First-principles data

With HSEsol, we obtain for KI (Pm-3m) a calculated band gap of 4.11 eV. In experiments on KI (rocksalt, Fm-3m), the band gap is 6.0 eV.

With DFT-PBEsol, we obtain for the (010) surface of MoGeSi (Cmmm) (12.1 Å film) a calculated band gap of 0.00 eV.

Calculations on the Ni2HgSi(110) surface (P4/mmm) (4.0 Å film) with DFT-PBE yield a calculated band gap of 0.00 eV.

With HSE06@PBE, we obtain for Pb3ZrHfSnO9 (Pm) a calculated band gap of 3.84 eV.